When In₃AsSb₂ (Cm, #8) is calculated with DFT (PBE), the unit-cell parameter a is 7.940 angstrom, the cell parameter along the b axis is 13.80 angstrom and the c lattice constant is 4.572 angstrom.